Calculated properties

compound	case	theory	remark	result
pair of neutral K and Ir atoms in vacuum	lowest electronic state found, the interaction energy over the bare nuclei's repulsion	scalar-relativistic r2SCAN	not checked against measurements	screening function (0.7 Å apart) 0.0213; screening function (0.8 Å apart) 0.0144; screening function (0.9 Å apart) 0.00970
OH-terminated α-cristobalite SiO₂(101) bearing 4.9 single Si–OH groups per square nanometer	O atom (in Cl3HHfInO2; bonded to Hf and In) of the adsorbed product of the step In-O-H* + HfCl4 → In-O-HfCl3* + HCl (earlier: InMe3 binds at O-H and loses Me as CH4, then H2O replaces the grafted group's Me with OH, releasing CH4 (twice)), coverage 0.61 per nm²	PBEsol ΔSCF on r2SCAN+rVV10 geometries	not checked against measurements; the product may have lower forms	core-level O 1s binding-energy shift (relative to O bonded to 2 H in gaseous H2O) -3.31 eV